amorphous HfO2 surface with 6.7 nm⁻² OH, modified by OH→F replacement at 6.7 nm⁻², recoil ejection of HfF4 from the surface, HfF4 with its shared ligands kicked outward normal to the surface, its Hf bonded to 2 surface O atoms and its F atoms making 3 bonds to surface Hf, Hf 1.90 Å under the uppermost atom, 1.19 nm², 0 K / r2SCAN+rVV10 on r2SCAN geometries (remark: not checked against measurements; a learned potential made the glass) / rigid separation energy of neutral HfF4 from the surface (no atoms relaxed): 13.37 eV
initially clean asymmetric-dimer Si(100)-p(2×2) with HBr added to a coverage of 0.8 × 10¹⁴ cm⁻², recoil ejection of SiBr from the surface, COM kick to SiBr along the outward normal, 3 Si-Si bonds to slab, group's Si at depth 2.09 Å from topmost atom, A_cell = 1.18 nm², T = 0 K / HSE06 on r2SCAN geometries (remark: the same calculation in r2SCAN missed its lab check on differences between elements' cohesive energies) / rigid separation energy of neutral SiBr from the surface (no atoms relaxed): 6.42 eV
bare Pt(100), recoil ejection of Pt from the surface, kick along the outward normal to the Pt atom, which has 8 Pt-Pt bonds to the surface and is outermost, 1.23 nm² cell at 0 K / PBEsol on r2SCAN geometries (remark: the same calculation in r2SCAN missed its lab check on differences between elements' cohesive energies) / E_removal (neutral Pt to infinite separation, unrelaxed): 7.46 eV
bare Ru(10-10), recoil ejection of Ru from the surface, kick along the outward normal to the Ru atom, which has 10 Ru-Ru bonds to the surface and lies 0.68 Å below the highest atom, 0.92 nm² cell at 0 K / r2SCAN+rVV10 on r2SCAN geometries (remark: the same calculation in r2SCAN missed its lab check on differences between elements' cohesive energies; r2SCAN probably overstates the slab's magnetism) / E_removal (neutral Ru to infinite separation, unrelaxed): 8.62 eV